First-principles data

HSE06 gives a Rh-for-Ge substitution in cristobalite-like germanium diselenide in I-42d an upper limit of the stable charge-state range of 1 e and a lower end of the stable charge-state range of -3 e.

r2SCAN with a full core hole predicts that an O atom (of a hydroxyl; neighbours Ga at 1.97 Å (which has 4 O), Zn at 1.98 Å (4 O); H at 0.979 Å; 0.98 Å from the defect) at interstitial H (charge +1; as a hydroxyl; nearest metals Zn at 2.3 Å, Ga at 2.4 Å, Ga at 2.8 Å, Zn at 3.0 Å and Zn at 3.1 Å) in amorphous GaZnO_x (Ga/Zn = 1/2) (1 eV broadening, energy scale calibrated to ZnO's measured peak) (remark: not checked against measurements; a learned potential made the glass; includes a lasting rearrangement of the glass) has an absorption cross-section at the only O K-edge peak of 1.84 Mb.

BEEF-vdW on rev-vdW-DF2 geometries gives an ordered monolayer of the thiol C6H6S (R-SH → RS* + ½ H2, R = phenyl) on bare ZrN(100) (4.77 molecules per nm², 2 per cell) (remark: this kind of calculation missed its lab check; such changes were mostly too negative) a WF shift vs. uncoated substrate of 1.00 eV.

rev-vdW-DF2 predicts that inward diffusion of H at the N-terminated ε-TaN(10-11) surface (1.2 H atoms/nm², from its most stable site up to 2.15 Å deep to that 2.15 to 4.3 Å deep) (remark: not checked against measurements; the saddle leads to a state with a displaced host atom; not the effective barrier, as the route passes a lower minimum that would trap the atom) has a saddle-point energy relative to the initial site, ZPE not included of 1.33 eV.

r2SCAN+rVV10//rev-vdW-DF2 predicts that Si2Cl6 adsorbate on CoSi2(111) (Si termination) precovered with diisopropylacetamidinate at 1.3 nm⁻² (1.49 nm² cell, iPr-amd: N,N'-diisopropylacetamidinate) (remark: the same calculation in rev-vdW-DF2 missed its lab check on clean surfaces; the clean surface's cell may differ in width) has a shift in adsorption energy vs. the clean surface (positive if weaker) of -0.04 eV.

TASK gives V_Si near the SiO2/Si(111) interface (3.8 Å into the Si from interface 2, at a site bonded to 4 Si) (remark: one site in one model; a nearby site is lower; a lower state of another sort isn't counted; the same calculation in HSE06 missed its lab check) a thermodynamic charge-state transition energy (-1/-2) from the top of the silicon valence band of 0.87 eV.

r2SCAN predicts that the complex formed by a Mg-for-Si substitution and a Li interstitial defect in α-quartz silica in P3221 (net spin 1 μB at charge 0 and 0 μB at charge -1) (remark: the carrier changes its orbital on the way; from an extrapolated curve; such barriers missed their lab check, and real ones can be far lower) has a classical barrier to hole trapping by the defect in charge state -1, from configuration-coordinate curves of 0.14 eV.

harmonic transition-state theory on rev-vdW-DF2 gives the reaction Rh(Me-amd)(CO)2* → Rh(Me-amd)(CO)* + CO* on Rh(111) precovered with 10.2 O per nm² (1.57 nm² cell, Me-amd: N,N'-dimethylacetamidinate) (remark: this method missed its lab check on clean surfaces' barriers; may be too fast, as any rise to the separated fragments isn't counted) a log10 k_fwd (s⁻¹) at 200 °C of 11.0, a log10 k_fwd (s⁻¹) at 300 °C of 11.5, a log10 k_fwd (s⁻¹) at 400 °C of 11.9 and a log10 of the reactive sticking probability at 300 °C, assuming no blocking by the layer of 0.0.